First-principles data

NiSn₂Te₃ [No. 123]; r2SCAN+rVV10; average volume per atom 28.6 Å³ per atom
BaMgTaN₃ [No. 14], no spin; r2SCAN; average volume per atom 16.4 Å³ per atom